α-cristobalite SiO2(101) slab bearing 4.9 single silanols (≡Si-OH) per square nanometer of surface, band of the Hf-O stretch of O bonded to Hf and Y (one mode per cell) at the reacting site after the step Y-O-H* + HfCl4 → Y-O-HfCl3* + HCl (earlier: YCp3 binds at O-H and loses Cp as CpH, then H2O replaces the grafted group's Cp with OH, releasing CpH (twice)), 1.6 nm² cell
functional: DFT-PBEsol
remark: another conformer than in r2SCAN+rVV10; one OH had gained or lost an atom beforehand, which the equation doesn't show; the product may have lower forms
mean internuclear distance r of the bonds taking part in the stretch: 1.840 angstrom

the reaction RuCl2(CO)3* → RuCl(CO)3* + Cl* on Ru(0001) precovered with 7.9 CO per nm², 1.02 nm² cell
functional: harmonic transition-state theory on RPBE//rev-vdW-DF2
remark: may be too fast, as any rise to the separated fragments isn't counted; the reactant is unbound in this method, so this means little
log10 of the rate constant of the forward reaction in s⁻¹ at 200 °C: 10.1
log10 of the rate constant of the forward reaction in s⁻¹ at 300 °C: 10.5
log10 of the rate constant of the forward reaction in s⁻¹ at 400 °C: 10.8

ZrN (space group Fm-3m), in compression along [111], other stresses relaxed
functional: DFT-PBEsol
compressive Cauchy stress at a compressive strain of 0.8%: 2.56 GPa
compressive Cauchy stress at a compressive strain of 2%: 6.41 GPa
compressive Cauchy stress at a compressive strain of 4%: 13.0 GPa
compressive Cauchy stress at a compressive strain of 6%: 20.1 GPa
compressive Cauchy stress at a compressive strain of 8%: 27.4 GPa
compressive Cauchy stress at a compressive strain of 10%: 34.2 GPa

clean rutile TiO2(110), ordered monolayer of the sulfonic acid C4H10O3S (R-SO3H → RSO3* + H*, R = butyl, H* on a surface anion), 3.49 molecules per nm², 2 per cell
functional: rev-vdW-DF2
remark: this kind of calculation missed its lab check; sensitive to the slab's thickness
coating thickness t (highest atom of the surface before coating to highest atom of the monolayer, H ignored): 5.2 angstrom

amorphous In-Zn oxide (In:Zn = 1:1), Zn atom (bonded to 4 O; 3.53 Å from the defect) at an O vacancy holding one H (charge +1; as H on metal; the missing O was bonded to 1 In and 2 Zn; nearest metals Zn at 1.8 Å, Zn at 1.9 Å, In at 2.4 Å, In at 3.4 Å and Zn at 3.5 Å)
functional: DFT-r2SCAN
remark: not checked against measurements; a learned potential made the glass; without the cell's charged background, about 0.2 eV higher per unit of positive charge; with the core hole its sign may differ
Zn 1s binding energy shift in the initial-state approximation, relative to the Zn mean in the pristine film: -0.01 eV
initial-state Zn 1s core-level binding energy shift relative to the same atom in the defect-free structure: -0.19 eV

bixbyite indium(III) oxide (space group Ia-3), Zn_In center, C2-symmetric In site, neutral, 1 unpaired electron
functional: r2SCAN + T-matrix and Boltzmann transport
remark: this method missed its lab check; leaves out scattering by the defect's spin or reorientation; the change in the bonds probably reaches beyond the atoms calculated; sensitive to a small gap between the defect's levels
lattice thermal conductivity κL (300 K, 1e17 defects/cm³): 13.4 W/mK
lattice thermal conductivity at room temperature for a defect concentration of 1 × 10¹⁸ cm⁻³: 13.4 W/mK
κ_lat(300 K) at a defect concentration of 1×10¹⁹ cm⁻³: 13.3 W/mK
κph (T = 300 K, N_def = 1 × 10²⁰ cm⁻³): 12.4 W/mK
κ_lat(300 K) at a defect concentration of 1×10²¹ cm⁻³: 8.72 W/mK

MgO (space group Fm-3m), B on Mg's site next to Li on Mg's site, charge -1, spin 1/2, about Cs symmetry, nucleus: Mg with 6 O at 2.04 to 2.14 Å and 1 B at 2.51 Å, 2.51 Å from the atom with the most spin, mean of 2 alike
functional: DD-PBE0 on HSE06 geometries
²⁵Mg quadrupolar coupling constant CQ: -1.69 MHz
N↑ − N↓ in the atom's Voronoi cell: 0.005 electrons

amorphous In-Ga-Zn oxide (In:Ga:Zn = 1:4:1), Zn atom (bonded to 4 O at 1.96 to 2.00 Å) (the higher in coupling of 2 such), defect-free, quenched sample 3
functional: DFT-r2SCAN
remark: such values missed their lab check; a learned potential made the glass
C_Q(⁶⁷Zn): 18.7 MHz
quadrupole asymmetry parameter η: 0.60

amorphous mixed oxide of indium, gallium and zinc in the atomic proportions 1:3:2, In atom (bonded to 6 O; 3.98 Å from the defect) at interstitial H (charge -1; as H on metal; nearest metals Zn at 1.7 Å, Zn at 1.7 Å, Ga at 2.6 Å, Ga at 3.0 Å and Zn at 3.6 Å)
functional: DFT-r2SCAN
remark: such values missed their lab check, which had only other elements; a learned potential made the glass; usually not the lowest form at this charge
nuclear quadrupole interaction constant C_Q(¹¹⁵In): 269 MHz
quadrupole asymmetry parameter η: 0.23

antipolar orthorhombic (Pbca) Hf0.25Zr0.75O2 with Sc on 12.5% of the cation sites and compensating vacancies on 3.12% of the O sites, stress-free, one quasi-random Zr21Hf7Sc4O62 cell
functional: HSE06 on r2SCAN+rVV10 geometries
remark: not checked against measurements
total energy relative to the ferroelectric orthorhombic phase (Pca21): -1.0 meV per formula unit

Ta2AlC (space group P63/mmc), Sn migration by the vacancy mechanism, on Al's site, paired with a vacancy of Al
functional: PBEsol on r2SCAN geometries
remark: not checked against measurements; activation energies built on it missed their lab check
migration barrier within the (001) plane: 0.68 eV
peak energy of the highest impurity–vacancy exchange step, measured from the most strongly bound impurity–vacancy pair: 0.59 eV

AlN(0001), with three F for every four top Al atoms, reaction Al* + F* + HCOOH(g) → Al(HCOO)* + HF(g) at a top Al atom (originally bonded to 3 N and 3 F), 1.33 nm² cell
functional: rev-vdW-DF2//r2SCAN+rVV10
remark: not checked against measurements; the polar slab has an unscreened field
reaction energy ΔE for taking up the ligand: -1.31 eV

rhombohedral perovskite LAO, Sb_Al center, net spin 0 μB at charge +2 and 1 μB at charge +1
functional: HISS
remark: one charge is never the lowest (negative U); from an extrapolated curve; such barriers missed their lab check, and real ones can be far lower
classical barrier for electron capture at charge state +2 (configuration-coordinate diagram): 0.31 eV
non-radiative electron-capture barrier by Marcus theory, starting from charge state +2: 0.30 eV
Marcus hole-capture barrier, q = +1: 2.20 eV

amorphous mixed oxide of indium, gallium and zinc in the atomic proportions 3:2:1, O atom (bonded to 2 Ga and 1 Zn; 3.05 Å from the defect) at interstitial H (charge -1; as a hydroxyl; nearest metals Zn at 2.2 Å, Zn at 2.4 Å, Zn at 2.5 Å, In at 3.0 Å and In at 3.1 Å)
functional: LAK on r2SCAN geometries
remark: such values missed their lab check; a learned potential made the glass; the structure isn't a minimum in HSE06; it may ionize in a larger cell; metals trap two of the electrons, and in HSE06 such forms are almost never as stable as charge +1
oxygen-17 quadrupolar coupling C_Q: 5.51 MHz

Si-site-doped SiGe (F-43m) with 7.3×10²⁰ S atoms per cm³ (3.12% of that sublattice), ordered alloy, periodic array of neutral dopants, at the undoped r2SCAN lattice, site symmetry -43m, no spin-orbit coupling
functional: LAK on r2SCAN geometries
remark: not checked against measurements; another form is close in energy, and other methods may prefer it; its carriers are neither clearly free nor bound
L-valley energy relative to the conduction band minimum in the undoped host: 0.451 eV

Ga replacing Hf near the interface of an amorphous HfO2 layer on amorphous InGa3Zn2O8, 0.8 Å into the amorphous HfO2 from interface 2, at a site bonded to 6 O
functional: TASK
remark: one site in one model; a metastable level in HSE06; involves a charge at which the stack's own anions bond to each other; the same calculation in HSE06 missed its lab check
ε(+1/0) − E_VBM, a-InGa3Zn2O8: 0.43 eV